## Rh5AuGa4 [P4/mmm]
DFT-r2SCAN results
principal component of the electric field gradient at the gold site: 5.16 ×10²¹ V/m²
asymmetry parameter η of the Au EFG tensor: 0.00
modulus of the gold nuclear quadrupole coupling e²Qq/h: 68.3 MHz
position of the highest-frequency peak in the gold NQR spectrum: 34.1 MHz